crystal, space group, functional, average volume per atom [A^3/atom]
CsAlS2, C2/c, r2SCAN+rVV10, 30.0
InCl3, C2/m, r2SCAN+rVV10, 26.3